DFT results

According to r²SCAN, Au$_5$Sn (space group R32, rhombohedral) has an average interband ε₂ between 800 and 2500 nm of 48.
According to r²SCAN, SrMg$_2$ZnF$_8$ (space group Cmmm, orthorhombic) has an electron effective mass of 0.55 m_0.
At the r²SCAN level, Mn$_2$GaB$_2$ (space group Cmmm, orthorhombic) shows an unscreened free-carrier plasma energy ħω_p of 3.95 eV, an unscreened plasma energy (minimum over polarisation directions) of 3.83 eV, a position of the lowest plasmon resonance of 21.28 eV, an opaque-surface solar absorptance α$_{sol}$ of 48 %, a daylight transmission at 10 nm thickness of 27 % and a spectral extent of optical hyperbolicity of 0.00 eV.
At the r²SCAN level, Y$_3$Sc (space group Pmm2, orthorhombic) shows a ratio of absorption cross-section to particle volume for a small sphere suspended in water at wavelengths of 400 to 700 nm of 18 μm²/μm³ and a ratio of absorption cross-section to particle volume for a small sphere suspended in water at wavelengths of 700 to 1350 nm of 5.9 μm²/μm³.
According to r2SCAN+rVV10, C$_5$H$_4$N$_4$O (space group P2$_1$/c, monoclinic) has a b-axis hole mass m$_h$,b of 6.7 m_0, an effective hole mass m$_h$ along the reciprocal axis a* of 7.5 m_0 and a m$_h$* along c of 9.9 m_0.
At the r2SCAN+rVV10 level, Fr2Li3At5 (space group C2/m) shows a theoretical direct band gap of 3.24 eV, a theoretical fundamental gap including spin–orbit effects of 2.42 eV and a theoretical direct gap E$_g$,dir with spin-orbit coupling included of 2.42 eV.
According to r²SCAN, RuV$_3$S$_6$ (space group P-1, triclinic) has a main component V$_{zz}$ of the EFG tensor at Ru of 5.10 ×10²¹ V/m², an EFG asymmetry parameter η at the Ru site of 0.20, a Ru quadrupolar coupling magnitude of 56.8 MHz and a Ru NQR frequency ν$_{NQR}$ (highest line) of 16.9 MHz.
According to r2SCAN+U, La2CuNiO6 (space group P-1) has a theoretical density of 7.22 g/cm3.
At the r²SCAN level, FeRu$_4$Al$_5$ (space group P4/mmm, tetragonal) shows a V/N of 13.2 Å3/atom.
According to r²SCAN, SrCa$_4$Mg$_2$ (space group Cmmm, orthorhombic) (remark: metallic, and in good metals electrons carry most of the heat) has a bulk/shear modulus ratio of 2.47, a longitudinal sound velocity v$_L$ of 4.01 km s⁻¹, a S-wave velocity V$_S$ of 2.06 km s⁻¹, a mean sound velocity v$_m$ of 2.30 km s⁻¹, a Debye temperature (Θ$_D$) of 202 K and a minimum phonon thermal conductivity of 0.39 W/(m·K).
At the r²SCAN level, Y$_2$Ru$_3$Pd (space group R-3m, rhombohedral) shows a main component V$_{zz}$ of the EFG tensor at Y of -1.44 ×10²¹ V/m², an EFG asymmetry parameter η at the Y site of 0.00, a main component V$_{zz}$ of the EFG tensor at Ru of 3.93 ×10²¹ V/m², an EFG asymmetry parameter η at the Ru site of 0.37, a Ru quadrupolar coupling magnitude of 43.7 MHz and a Ru NQR frequency ν$_{NQR}$ (highest line) of 12.8 MHz.
At the r²SCAN level, Nb$_2$CrCo$_3$ (space group R-3m, rhombohedral) shows a Nb 4d PDOS per atom integrated over occupied states of 4.3, a DOS-weighted average of E − E$_F$ over occupied Nb 4d states of -2.42 eV, a Cr 3d PDOS per atom integrated over occupied states of 5.2, a DOS-weighted average of E − E$_F$ over occupied Cr 3d states of -2.13 eV, a Co 3d PDOS per atom integrated over occupied states of 7.7 and a DOS-weighted average of E − E$_F$ over occupied Co 3d states of -2.56 eV.